## CuAg3V4O12 [Immm], -3% biaxial strain in the (001) plane
DFT-PBEsol results
energy relative to the unstrained cell: 25.35 meV/atom
mean in-plane stress, positive in tension: -13.33 GPa